With MACE-MPA-0 (machine-learned potential), we obtain for tetragonal Hf2 Li1 O6 Y1 [P4/mmm] a C$_{44}$ of 41.52 GPa, a polycrystalline Poisson's ratio ν (Hill average) of 0.323, a polycrystalline longitudinal sound velocity of 6.157 km/s, a polycrystalline shear wave velocity of 3.147 km/s and an elastic Debye temperature θ$_{D}$ of 441.4 K.
Calculations on PbSi2C2Sn [P3m1] with SevenNet-l3i5 (machine-learned potential) yield a C$_{44}$ of 3.20 GPa.
Calculations on HgCd2STe2 [P3m1] with PET-OMat-S (machine-learned potential) yield a C$_{44}$ of 12.71 GPa, a polycrystalline Poisson's ratio ν (Hill average) of 0.335, a polycrystalline longitudinal sound velocity of 3.075 km/s, a polycrystalline shear wave velocity of 1.533 km/s and an elastic Debye temperature θ$_{D}$ of 159.7 K.
Calculations on rhombohedral Al1 Cu2 In1 O4 [R-3m] with MACE-MPA-0 (machine-learned potential) yield a C$_{44}$ of 25.37 GPa, a polycrystalline Poisson's ratio ν (Hill average) of 0.348, a polycrystalline longitudinal sound velocity of 5.791 km/s, a polycrystalline shear wave velocity of 2.797 km/s and an elastic Debye temperature θ$_{D}$ of 405.7 K.
Calculations on rhombohedral Al2 Ga1 N5 Sc2 [R3m] with PET-OMAD-S (machine-learned potential) yield a C$_{44}$ of 43.75 GPa, a polycrystalline Poisson's ratio ν (Hill average) of 0.322, a polycrystalline longitudinal sound velocity of 8.101 km/s, a polycrystalline shear wave velocity of 4.153 km/s and an elastic Debye temperature θ$_{D}$ of 602.8 K.
With MACE-MPA-0+D3(BJ) (machine-learned potential), we obtain for rhombohedral Ge1 I2 La2 [R-3m] a C$_{44}$ of 8.94 GPa and a polycrystalline Poisson's ratio ν (Hill average) of 0.290.
With SevenNet-l3i5 (machine-learned potential), we obtain for Pb2ZrSnO6 [R3m] a C$_{44}$ of 34.87 GPa.
Calculations on α-tungsten with SCAN yield a C$_{44}$ of 139.4 GPa, a polycrystalline Poisson's ratio ν (Hill average) of 0.302, a polycrystalline longitudinal sound velocity of 5.280 km/s, a polycrystalline shear wave velocity of 2.810 km/s and an elastic Debye temperature θ$_{D}$ of 375.2 K. In experiments on it, the C44 is 151 GPa (bcc, single crystal, 298 K), the Poisson's ratio is 0.28 (wire), the longitudinal speed of sound is 5410 m/s (polycrystal, drawn), the transverse speed of sound is 2.883 km/s (298 K, quasi-isotropic) and the Debye temperature is 310 K (approximate value).